Calculated properties

Within r2SCAN+rVV10, C8H9CuF8N4Sb in P4/nmm is found to have a calculated band gap of 1.64 eV.